Simulation summary

According to r2SCAN, Zn substituting for Si at the (011) twin boundary in C54 TiSi2 (3.53 solute atoms per nm², with a the shortest axis and c the longest) has a closest Zn-Si approach of 2.35 Å, a closest Zn-Ti approach of 2.55 Å, a net Bader charge of the Zn solute atom of -0.25 e and a change in grain boundary normal expansion with respect to the clean boundary of 0.07 Å.